Simulation summary

Within r2SCAN with HSE06 band edges, Mg replacing Sc (Mg_{Sc}) in orthorhombic perovskite YScO₃ is found to have a unpaired electrons (charge +1) of 0.00, a unpaired electrons (charge 0) of 1 and a unpaired electrons (charge -1) of 0.00. the MgZnSe₂(101̄0) surface [P3m1] (top layer ZnSe, then MgSe, from the bulk band edges) was studied in r2SCAN+rVV10, where its ionization potential equals 6.54 eV. Within hybrid DFT (HSE06), the Sn–Ge complex (Sn_{Si}–Ge_{Si}) in diamond cubic Si is found to have a binding energy (positive if they attract) (Ge_Si(0) + Sn_Si(0) → Ge_Si–Sn_Si(0)) of 0.01 eV. A neutral Ni monovacancy (V_{Ni}) in YNi₂B₂C [I4/mmm] (Ni-rich limit) was studied in DFT (r2SCAN), where its formation energy equals 2.16 eV. the ilmenite-type MnSnO₃(0001) surface [R3̄] (top layer Mn, then 3 O, from the bulk band edges) was studied in hybrid DFT (HSE06), where its ionization potential equals 5.52 eV. the MgIrAsO₆(0001) surface [P3̄1c] (top layer half a plane of Mg, then 3 O) was studied in DFT (r2SCAN), where its surface energy equals 0.77 J/m². Within r2SCAN+U, the orthoferrite TmFeO₃(121) surface (top layer O, then 2 O, O and O) (remark: 4f moments left out) is found to have a moment within spheres of topmost atoms (Fe) of 3.75 μB. Within r2SCAN with HSE06 band edges, S replacing F (S_{F}) in tetragonal YOF is found to have a transition level above valence band (+3/+2) of 0.12 eV, a transition level below conduction band (+3/+2) of 6.52 eV, a transition level above valence band (+2/+1) of 0.84 eV, a transition level below conduction band (+2/+1) of 5.79 eV, a transition level above valence band (+1/-1) of 2.03 eV and a transition level below conduction band (+1/-1) of 4.61 eV.